{"formula": "GeLi₂Se₃", "sg": "Cc", "xc": "PET-OMAD-S (machine-learned potential)", "remark": "without LO-TO splitting", "highest-frequency Γ mode without LO–TO splitting [cm-1]": 381}
{"formula": "MgCd₂SnO₄ (magnesium cadmium tin oxide)", "sg": "Imm2", "xc": "hybrid DFT (HSE06)", "calculated minimum direct band gap [eV]": 2.094}